Formula; Space group; Functional; D(E) averaged from about 0.4 eV below to about 0.4 eV above EF [states/eV per atom]
Sc₆Bi₂SbS₃; C2/m; r²SCAN+SOC; 0.488